- ordered ZnTe₀.₅S₀.₅ (I4̄2d, No. 122): r²SCAN+rVV10 E_f -0.72 eV per atom
- FeInHf₂O₆ (P2₁/c, No. 14): r²SCAN+U theoretical smallest direct band-gap energy E_g,dir 1.86 eV
- MnCoNiAl (Pmmm, No. 47): r²SCAN E_f -0.46 eV per atom
- Ca₂YP (P4/nmm, No. 129): r²SCAN+rVV10 maximum on-site magnetic moment 0.05 Bohr magnetons, saturation magnetization 0.04 T, magnitude of the spin polarization at the Fermi level 15 %
- Cu₄AlP₂ (R3̄m, No. 166): r²SCAN+rVV10 E_f -0.04 eV per atom
- MgMn₂Te₃ (P4/nmm, No. 129): HSE06 theoretical bandgap 0.78 eV
- Nb5CrC5 (Cm): r²SCAN modulus of rigidity (G) 157 GPa, E 387 GPa
- wurtzite beryllium sulphide (112̄0) surface: r²SCAN surface energy σ 0.63 J/m²
- Ba6Si (Pbcm): r²SCAN maximum on-site magnetic moment 0.06 Bohr magnetons, saturation magnetization 0.02 T, magnitude of the spin polarization at the Fermi level 66 %, E(lowest non-FM order) − E(FM) 30 meV per magnetic atom
- Cu₃MnGa₂Se₆ (111) surface (Fdd2, No. 43): r²SCAN surface energy σ 0.48 J/m²
- ZnSnSiO₅ (C2/c, No. 15): r²SCAN+rVV10 D_calc 4.94 g/cm³, cohesive energy per atom 5.28 eV per atom
- MgAl₆Nb₆O₁₈ (R3̄, No. 148): r²SCAN total magnetic moment per atom 0.00 μB/atom
- Rh4Sb3As (Pm): r²SCAN E_f -0.50 eV per atom
- Ca₄HfSi₄O₁₄·5H₂O (P1, No. 1): HSE06 theoretical bandgap 5.72 eV
- Mn₂CoGa (001) surface (P4/mmm, No. 123): r²SCAN surface energy σ 1.83 J/m²
- CdSc₂S₄ (Cmcm, No. 63): r²SCAN D_calc 3.86 g/cm³, energy above the convex hull of competing phases 96 meV atom⁻¹, cohesive energy per atom 4.72 eV per atom